Simulation summary

Compound, System, Method, Remark, Result
methyl-functionalized amorphous SiO2 (model of SiOCH) with 2.8 Si-CH3/nm² and 1.4 OH/nm², "reaction O-H* + MoO2Br2 → O-MoO2Br* + HBr, in-plane cell area 1.45 nm², pressure of the gas 10 Pa", transition-state theory on rev-vdW-DF2//r2SCAN+rVV10, this method missed its lab check on sticking probabilities; one patch of a glass that a learned potential made; the slab may have a lower form, Arrhenius activation energy of the reaction from the adsorbed state (250 °C) 0.75 eV; log10 of the rate constant of the reaction from the adsorbed state in s⁻¹ (250 °C) 5.1; log10 of the reverse rate constant in s⁻¹ (250 °C) 7.0; log10 of the reaction probability per collision (250 °C) -7.4
amorphous Al2O3 with 7.2 F per nm², "reaction F* + MoOCl4 → Cl* + MoOFCl3, 1.11 nm² cell, gas at 10 Pa", transition-state theory on HSE06-D3(BJ)//r2SCAN+rVV10, r2SCAN+rVV10 missed its lab check on sticking probabilities; a lower path may exist; includes a rearrangement of the surface; one patch of a glass that a learned potential made; the slab has a lower form, Arrhenius activation energy of the reaction from the adsorbed state (250 °C) 0.99 eV; log10 of the rate constant of the reaction from the adsorbed state in s⁻¹ (250 °C) 2.2
β-Si3N4(0001) with 6.0 OH and 6.0 NH per nm², "reaction Ru(tmm)(CO)3 → Ru(tmm)(CO)2* + CO (Ru(tmm)(CO)3 = tricarbonyl(trimethylenemethane)ruthenium), 1.50 nm² cell, gas at 10 Pa", transition-state theory on HSE06-D3(BJ)//r2SCAN+rVV10, r2SCAN+rVV10 missed its lab check on sticking probabilities; the slab has a lower form; with estimated vibrations, Arrhenius activation energy of the reaction from the adsorbed state (250 °C) 1.75 eV; log10 of the rate constant of the reaction from the adsorbed state in s⁻¹ (250 °C) -3.6; log10 of the reverse rate constant in s⁻¹ (250 °C) 7.1; log10 of the reaction probability per collision (250 °C) -15.8
bare W(110), "reaction CH3O3S* + H2O → MeSO3H + OH* at a full inhibitor layer of methanesulfonic acid (bound by MeSO3H → CH3SO3* + ½ H2; 6.1 per nm²), 1.48 nm² cell, gas at 10 Pa", transition-state theory on r2SCAN+rVV10, this method missed its lab check on layers' densities and losses; a higher saddle may lie on the way; a lower path may exist; includes a rearrangement of the surface; the top comes before the co-reactant splits, Arrhenius activation energy of the reaction from the adsorbed state (250 °C) 1.96 eV; log10 of the prefactor of the reaction from the adsorbed state in s⁻¹ (250 °C) 13.1; log10 of the rate constant of the reaction from the adsorbed state in s⁻¹ (250 °C) -5.8
amorphous HfO2 with 6.7 OH per 100 Å² of surface, "reaction [C5H7O2]* + HfCp(NMe2)3 → NMe2* + [C5H7O2]Hf(C5H5)(NMe2)2* (HfCp(NMe2)3 = (cyclopentadienyl)tris(dimethylamido)hafnium) at a full inhibitor layer of acetylacetone (enol) (bound by Hacac + OH* → C5H7O2* + H2O; 3.3 per nm²), in-plane cell area 1.19 nm², pressure of the gas 10 Pa", transition-state theory on rev-vdW-DF2//r2SCAN+rVV10, "not checked against measurements; a higher saddle may lie on the way; from a constrained structure, not a true saddle; one patch of a glass that a learned potential made; with estimated vibrations", "Arrhenius activation energy of the reaction from the adsorbed state (250 °C) 2.25 eV; log10 of the rate constant of the reaction from the adsorbed state in s⁻¹ (250 °C) -13.6; log10 of the reverse rate constant in s⁻¹ (250 °C) 2.1; log10 of the forward rate per site in s⁻¹, ignoring the reverse reaction (250 °C) -23.9"
"Cu2O(100) with a bridging OH density of 5.6 nm⁻², as a model of the native oxide on Cu", "reaction O-H* + Ru(acac)2(CO)2 → O-Ru(acac)(CO)2* + Hacac (Ru(acac)2(CO)2 = bis(acetylacetonato)dicarbonylruthenium), in-plane cell area 1.43 nm², pressure of the gas 10 Pa", transition-state theory on r2SCAN+rVV10, "this method missed its lab check on sticking probabilities; a higher saddle may lie on the way; an unconfirmed saddle; from a constrained structure, not a true saddle", Arrhenius activation energy of the reaction from the adsorbed state (250 °C) 1.18 eV; log10 of the prefactor of the reaction from the adsorbed state in s⁻¹ (250 °C) 11.5; log10 of the rate constant of the reaction from the adsorbed state in s⁻¹ (250 °C) 0.2; log10 of the reverse rate constant in s⁻¹ (250 °C) 3.4; log10 of the reaction probability per collision (250 °C) -9.1
pristine (100) surface of TiN, "reaction W(CO)6 → W(CO)5* + CO* at a full inhibitor layer of butanethiol (bound by BuSH → C4H9S* + ½ H2; 5.6 per nm²), less one molecule per cell,, in-plane cell area 1.78 nm², pressure of the gas 10 Pa", transition-state theory on r2SCAN+rVV10, not checked against measurements; a structure isn't fully relaxed; an unconfirmed saddle; the reference layer relaxed to a lower form; with estimated vibrations, "Arrhenius activation energy of the reaction from the adsorbed state (250 °C) 2.78 eV; log10 of the prefactor of the reaction from the adsorbed state in s⁻¹ (250 °C) 10.8; log10 of the rate constant of the reaction from the adsorbed state in s⁻¹ (250 °C) -16.0; log10 of the forward rate per site in s⁻¹, ignoring the reverse reaction (250 °C) -25.0"
amorphous TiO2 with 4.1 OH per nm², "reaction O-H* + MoOF4 → O-MoOF3* + HF, 1.46 nm² cell, gas at 10 Pa", transition-state theory on HSE06-D3(BJ)//r2SCAN+rVV10, r2SCAN+rVV10 missed its lab check on sticking probabilities; one patch of a glass that a learned potential made, Arrhenius activation energy of the reaction from the adsorbed state (250 °C) 0.51 eV; log10 of the rate constant of the reaction from the adsorbed state in s⁻¹ (250 °C) 7.8; log10 of the reverse rate constant in s⁻¹ (250 °C) 10.6; log10 of the reaction probability per collision (250 °C) 0.0
"W native oxide, modeled as a-WO3 with 4.1 OH/nm²", "reaction O-H* + MoO2Cl2 → O-MoO2Cl* + HCl at a full inhibitor layer of bis(dimethylamino)dimethylsilane (bound by SiMe2(NMe2)2 + 2 H* → SiC4H13N* + C2H7N; 2.0 per nm²), less one molecule per cell,, in-plane cell area 1.46 nm², pressure of the gas 10 Pa", transition-state theory on ωB97M-V//r2SCAN+rVV10, "not checked against measurements; from a constrained structure, not a true saddle; one patch of a glass that a learned potential made; with estimated vibrations", Arrhenius activation energy of the reaction from the adsorbed state (400 °C) 0.64 eV; log10 of the rate constant of the reaction from the adsorbed state in s⁻¹ (400 °C) 8.4; log10 of the reverse rate constant in s⁻¹ (400 °C) 9.4; log10 of the reaction probability per collision (400 °C) -0.8
"amorphous MoO3 with an OH density of 4.1 nm⁻², as a model of native Mo oxide", "reaction O-H* + MoCl5 → O-MoCl4* + HCl at a full inhibitor layer of aniline (bound by aniline + OH* → C6H6N* + H2O; 2.7 per nm²), in-plane cell area 1.46 nm², pressure of the gas 10 Pa", transition-state theory on rev-vdW-DF2//r2SCAN+rVV10, "not checked against measurements; a higher saddle may lie on the way; a structure isn't fully relaxed; from a constrained structure, not a true saddle; one patch of a glass that a learned potential made; with estimated vibrations", Arrhenius activation energy of the reaction from the adsorbed state (400 °C) 0.63 eV; log10 of the rate constant of the reaction from the adsorbed state in s⁻¹ (400 °C) 8.5; log10 of the reverse rate constant in s⁻¹ (400 °C) 9.2; log10 of the reaction probability per collision (400 °C) -2.2
clean (0001) surface of ruthenium, "reaction TiCl4 → TiCl3* + Cl* at a full inhibitor layer of bis(dimethylamino)dimethylsilane (bound by SiMe2(NMe2)2 → SiC6H17N2* + ½ H2; 1.9 per nm²), less one molecule per cell,, in-plane cell area 1.57 nm², pressure of the gas 10 Pa", transition-state theory on optB88-vdW//r2SCAN+rVV10, not checked against measurements; with estimated vibrations, "Arrhenius activation energy of the reaction from the adsorbed state (250 °C) 0.20 eV; log10 of the rate constant of the reaction from the adsorbed state in s⁻¹ (250 °C) 11.2; log10 of the reverse rate constant in s⁻¹ (250 °C) 10.1; log10 of the forward rate per site in s⁻¹, ignoring the reverse reaction (250 °C) 4.2"
H-covered Si0.5Ge0.5(100)-(2×1) in which both atoms of every dimer carry one H each, "reaction SiH3Me → SiH2Me* + H* (opening one of the surface's Si-Ge bonds; SiH3Me = methylsilane), in-plane cell area 1.22 nm², pressure of the gas 10 Pa", transition-state theory on rev-vdW-DF2//r2SCAN+rVV10, this method missed its lab check on sticking probabilities; one random arrangement of the alloy; with estimated vibrations, Arrhenius activation energy of the reaction from the adsorbed state (250 °C) 1.80 eV; log10 of the rate constant of the reaction from the adsorbed state in s⁻¹ (250 °C) -4.4; log10 of the reverse rate constant in s⁻¹ (250 °C) -4.7; log10 of the reaction probability per collision (250 °C) -17.9
amorphous Ta2O5 with 4.7 OH per 100 Å² of surface, "reaction Ru(tmm)(CO)3 → Ru(tmm)(CO)2* + CO (Ru(tmm)(CO)3 = tricarbonyl(trimethylenemethane)ruthenium) at a full inhibitor layer of acetylacetone (enol) (bound by Hacac + OH* → C5H7O2* + H2O; 3.1 per nm²), less one molecule per cell,, in-plane cell area 1.27 nm², pressure of the gas 10 Pa", transition-state theory on rev-vdW-DF2//r2SCAN+rVV10, not checked against measurements; an unconfirmed saddle; one patch of a glass that a learned potential made; the slab has a lower form; with estimated vibrations, Arrhenius activation energy of the reaction from the adsorbed state (250 °C) 1.66 eV; log10 of the rate constant of the reaction from the adsorbed state in s⁻¹ (250 °C) -1.8; log10 of the reverse rate constant in s⁻¹ (250 °C) 11.0; log10 of the reaction probability per collision (250 °C) -13.0
amorphous InGaZnO4 with 6.9 OH per 100 Å² of surface, "reaction O-[C3H9Si]* + MoO2Cl2 → O-MoO2Cl* + [C3H9Si]Cl at a full inhibitor layer of (dimethylamino)trimethylsilane (bound by SiMe3(NMe2) + H* → SiC3H9* + C2H7N; 3.4 per nm²), in-plane cell area 1.16 nm², pressure of the gas 10 Pa", transition-state theory on r2SCAN+rVV10, not checked against measurements; one patch of a glass that a learned potential made; the slab has a lower form; with estimated vibrations, Arrhenius activation energy of the reaction from the adsorbed state (400 °C) 2.02 eV; log10 of the prefactor of the reaction from the adsorbed state in s⁻¹ (400 °C) 10.3; log10 of the rate constant of the reaction from the adsorbed state in s⁻¹ (400 °C) -4.8; log10 of the reverse rate constant in s⁻¹ (400 °C) 10.0; log10 of the reaction probability per collision (400 °C) -19.9
clean (110) surface of molybdenum, "reaction Ru(tmm)(CO)3 → C7H5O3Ru* + H* (by C-H scission; Ru(tmm)(CO)3 = tricarbonyl(trimethylenemethane)ruthenium) at a full inhibitor layer of trimethoxy(propyl)silane (bound by Si(nPr)(OMe)3 → SiC5H13O2* + CH2O* + ½ H2; 2.0 per nm²), in-plane cell area 1.54 nm², pressure of the gas 10 Pa", transition-state theory on rev-vdW-DF2//r2SCAN+rVV10, not checked against measurements; an unconfirmed saddle; with estimated vibrations, Arrhenius activation energy of the reaction from the adsorbed state (250 °C) 0.67 eV; log10 of the rate constant of the reaction from the adsorbed state in s⁻¹ (250 °C) 4.2; log10 of the reverse rate constant in s⁻¹ (250 °C) 6.9; log10 of the reaction probability per collision (250 °C) -8.8
"disordered RuO2 layer on Ru(0001), with 3.8 OH per nm² (a model of ruthenium's native oxide)", "reaction Ru(EtCp)2 → C14H17Ru* + H* (by C-H scission; Ru(EtCp)2 = bis(ethylcyclopentadienyl)ruthenium) at a full inhibitor layer of (dimethylamino)trimethylsilane (bound by SiMe3(NMe2) + H* → SiC3H9* + C2H7N; 2.5 per nm²), 1.57 nm² cell, gas at 10 Pa", transition-state theory on rev-vdW-DF2//r2SCAN+rVV10, "not checked against measurements; from a constrained structure, not a true saddle; its electronic state is in doubt; one patch of a glass that a learned potential made; with estimated vibrations", "Arrhenius activation energy of the reaction from the adsorbed state (250 °C) 2.72 eV; log10 of the rate constant of the reaction from the adsorbed state in s⁻¹ (250 °C) -13.6; log10 of the forward rate per site in s⁻¹, ignoring the reverse reaction (250 °C) -22.7"